Computed values

With DD-PBE0 on HSE06 geometries, we obtain for the S_{N}–V_{Al} center in wurtzite AlN (P63mc) (charge +1, spin 3/2, about Cs symmetry, nucleus: Al with 4 N at 1.88 to 1.89 Å, 1.88 Å from the atom with the most spin, mean of 2 alike, the higher in isotropic coupling's size of 2 such) (remark: the ground state is unsure; the isotropic part lacks core polarization) an isotropic ²⁷Al hyperfine coupling a of -9.69 MHz and an axial ²⁷Al hyperfine coupling b (A∥ = a + 2b) of 0.33 MHz. Calculations on the Ga_{Al}–Cu_{i} center in sapphire (Al2O3) (charge 0, spin 1/2, about C3 symmetry, nucleus: Al with 6 O at 1.84 to 1.99 Å, 3.35 Å from the atom with the most spin, mean of 3 alike) with PBEsol on HSE06 geometries (remark: this charge is never the stable one; the isotropic part lacks core polarization) yield an isotropic ²⁷Al hyperfine coupling a of 7.85 MHz and an axial ²⁷Al hyperfine coupling b (A∥ = a + 2b) of 0.33 MHz.